First-principles data

We ran r2SCAN+rVV10 on Ti6Cu4In5Pb (space group Amm2) (remark: doubtful: the cell and its end members may not have kept one structure) and found that its energy of mixing from Ti3Cu2In3 and Ti3Cu2Pb3 in the P-62m structure is -6.418 meV/atom.
When Ge5Si (space group P31m) is calculated with DFT-HSE06, the calculated widest gap near the Fermi level is 0.579 eV and the calculated gap between filled and empty levels is 0.579 eV.
When Sn_Ga (4-fold site) in Y2AgCu4Ga3 (space group C222) (1 out of 9) is calculated with TM, the density of states within about 0.4 eV of the Fermi level is 0.531 states/eV per atom.
We ran DFT-HSE06 on Mg3MnO4 (space group Cmmm) and found that its calculated widest gap near the Fermi level is 3.870 eV, its calculated gap between filled and empty levels is 3.870 eV and its largest spin moment on one atom is 4.393 μB.
When Hf2MoC2N (space group Imm2) is calculated with DFT-r2SCAN, the density of states within about 0.4 eV of the Fermi level is 0.338 states/eV per atom.
When ordered BaS0.8Te0.2 (space group Immm) is calculated with DFT-PBEsol, the hole mass (harmonic mean over directions) is 0.586 m_e.
We ran DFT-r2SCAN on v_O (q = 0) (site 2 of 4) in VP2O7 (space group P1) (pure-element reservoirs, 40-atom supercell) and found that its formation energy is 4.2 eV.
We ran DFT-r2SCAN on La_Au (q = 0) (site 2 of 3) in LaAu6 (space group C2/c) (28-atom host supercell) and found that its density of states within about 0.4 eV of the Fermi level is 0.364 states/eV per atom.
We ran DFT-PBEsol on the (10-10) face of CsMnBr3 (caesium manganese bromide) (space group P6_3/mmc) (thickness t = 6.5 Å) (remark: not the ground state) and found that its ionization energy is 4.4 eV.
When Ca2AgN (space group Cmcm) is calculated with PET-MAD-S 1.6 (machine-learned potential), the formation energy is -0.7 eV/atom.
When the (010) face of B3PAsSb (space group Cm) (thickness t = 8.5 Å) is calculated with DFT-HSE06, the calculated band gap is 1.3 eV.
When the (110) surface of MgCoAs (space group Pnma) (6.7 Å film) is calculated with MACE-MPA-0 (machine-learned potential), the surface energy is 1.3 J/m2.
When the (010) face of In4AlP2As3 (space group Cm) (thickness t = 6.3 Å) is calculated with PET-OMAD-S (machine-learned potential), the surface energy is 0.7 J/m2.
We ran DFT-PBEsol on a (001) film of ordered Mg0.5Zn0.5O (~12 Å thick ({110} of the parent cubic lattice), outermost Zn replaced by Cu) and found that its density of states within about 0.2 eV of the Fermi level is 0.419 states/eV per atom, its spin polarisation near the Fermi level is -28.41 % and its largest spin moment on one atom is 0.324 μB.
When Bi substituting for La in LaSbO4 (space group C2/c) (1 in 8) is calculated with r2SCAN+rVV10, the calculated widest gap near the Fermi level is 3.110 eV and the calculated gap between filled and empty levels is 3.110 eV.
When V_Ru (q = 0) (site 2 of 4) in Ti2Ru4PtAl3 (space group R3m) (pure-element reservoirs, 30-atom supercell) is calculated with DFT-PBEsol, the formation energy is 2.6 eV.
When NbTi3O8 (space group C2/m) is calculated with DFT-PBEsol (remark: doubtful: the average over energy may be far from the value at the Fermi level itself, and can even change the other way), the density of states within about 0.4 eV of the Fermi level is 0.469 states/eV per atom.
When MgMoF6 (space group R-3) is calculated with DFT-PBEsol, the lattice constant a is 5.551 Å and the lattice constant c is 13.62 Å.
We ran DFT-PBEsol on Hg_Au in Au3In4 (space group I-43d) (1 out of 12) and found that its substitution energy is 0.4 eV.
When Ru_Rh (q = 0) in RuRh2Ga3 (space group P4/mmm) (24-atom host supercell) is calculated with DFT-r2SCAN, the mean outward shift of the defect site's first shell of neighbours is -0.008 Å and the largest shift of a host atom is 0.036 Å.
When BeZn2SSe2 (space group Imm2) is calculated with MACE-MPA-0 (machine-learned potential), the shear modulus (Hill average) is 32.36 GPa, the Young's modulus (Hill average) is 83.49 GPa, the Poisson's ratio (Hill average) is 0.290, the longitudinal speed of sound in a polycrystal is 4.946 km/s, the transverse speed of sound in a polycrystal is 2.689 km/s and the elastic Debye temperature is 326.9 K.
We ran OFR2 on Ti3ZnN (space group P6_3/mmc) and found that its density of states within about 0.2 eV of the Fermi level is 0.395 states/eV per atom.
We ran HSEsol on YFBr2 (space group Immm) and found that its calculated smallest direct gap is 4.994 eV.
We ran DFT-r2SCAN on the (100) face of TaWN (space group P4/nmm) (thickness t = 4.6 Å) and found that its surface energy is 3.6 J/m2.